DFT results

With r2SCAN+rVV10, we obtain for the reaction La* + WCl6(g) → [1 W in La's place, with 3 Cl adsorbed]* + LaCl3(g) at a top La atom (originally bonded to 6 O) on bare (0001) surface of hexagonal La2O3 (1.20 nm^2 surface supercell) (remark: not checked against measurements) a reaction energy of the conversion of -6.02 eV.